1. 4H-SiC, V(C)-V(C) associate, 4H polytype, charge +1, spin 1/2, on the hexagonal site of C and the quasi-cubic site of C, about Cs symmetry, nucleus: C with 4 Si at 1.87 to 1.90 Å, 1.88 Å from the atom with the most spin, mean of 2 alike: HSE06 carbon-13 contact hyperfine coupling 6.49 MHz, ¹³C anisotropic hyperfine parameter b (A∥ = a + 2b) 1.93 MHz, site spin magnetisation (Voronoi-cell integration) 0.018 electrons, site-projected net spin of s character (PAW sphere) 0.001 electrons, site-projected net spin of p character (PAW sphere) 0.008 electrons